Computed values

Ce2GaPt (Amm2) | r2SCAN | formation energy -0.87 eV per atom
TlRh(CO3)2 (R-3) | r2SCAN | formation energy -1.23 eV per atom
Rb3(CO3)F (R-3c) | r2SCAN | formation energy -2.12 eV per atom
ordered Hf0.5Zr0.5Pt3 (P6_3/mmc) | r2SCAN | formation energy -1.13 eV per atom
LaHfCo6B4 (Pmmm) | r2SCAN | formation energy -0.36 eV per atom
Ag2Nb2O21P6 (P6_3/m) | r2SCAN | formation energy -2.27 eV per atom
Sr2ZnSnN (P21/m) | r2SCAN+rVV10 | formation energy -0.71 eV per atom
Mn2V13 (P-1) | r2SCAN | formation energy -0.05 eV per atom